Calculated properties

Task: estimate the r2SCAN result for an In atom (bonded to 5 O; to 6 O without the defect; 2.53 Å from the defect) at an O vacancy (charge 0; the missing O was bonded to 1 In, 1 Ga and 2 Zn; nearest metals Ga at 1.6 Å, Zn at 1.9 Å, Zn at 2.5 Å, In at 2.5 Å and Ga at 3.5 Å) in melt-quenched amorphous InGaZnO₄ (quench rate 3 K/ps) (remark: not checked against measurements; a learned potential made the glass; with the core hole its sign may differ).
Answer: initial-state In 1s binding energy relative to the average for indium in the defect-free film 0.77 eV and initial-state In 1s core-level binding energy shift relative to the same atom in the defect-free structure 0.23 eV